1. Ti-Ag-Al compound Ti₂AgAl₃ (R3̄m): DFT-r2SCAN ΔHf -0.3 eV per atom